formula	symmetry	system	theory	result
Bi₂In₂Te₅ (bismuth indium telluride)	P3̄m1	-	r2SCAN+rVV10	hyperbolic window width ΔE 0.00 eV; chroma C* 6; perceptual lightness L* 81; a* (redness/greenness) 5; CIELAB b* -4; smallest principal plasma frequency ħω_p 2.18 eV
K₂Mo₃O₁₀ (potassium molybdenum oxide)	C2/c	-	r²SCAN	total magnetic moment per atom 0.0 μB per atom
half-Heusler TiPtSn	-	-	Boltzmann equation in the hybrid HSE06	off-diagonal share of the lattice thermal conductivity at 300 K in an HSE06 BTE calculation 0.40 %; anisotropy factor κ_lat(max)/κ_lat(min) at T = 300 K from the BTE with the HSE06 hybrid functional 1.00; HSE06-BTE phonon thermal conductivity at 300 K, minimised over all directions 19.94 W/(m K); mode-averaged relative phonon linewidth ⟨Γ/ω⟩ (HSE06 + BTE, 300 K) 0.53 %; HSE06 lattice thermal conductivity κ_lat at 300 K, averaged over x, y and z 19.94 W/(m K)
K₂MnO₄ (potassium manganese oxide)	Pnma	-	r2SCAN+U	G 14 GPa; Young's modulus 36 GPa
LiLaSe₂ (lithium lanthanum selenide)	R3̄m	-	HSE	calculated direct gap E_g^dir 3.24 eV; calculated E_gap with SO coupling 2.36 eV; ρ 4.88 g/cm^3; energy relative to competing phases 34 meV atom⁻¹
L12 ScAl₃(221)	Pm3̄m	-	r²SCAN	surface energy per unit area 1.5 J m-2
BiInO4	P2/c	-	r²SCAN	ΔE_f -1.3 eV atom⁻¹
AgHgSbSe2	P21/m	(010) surface	r2SCAN+rVV10	surface energy per unit area 0.2 J m-2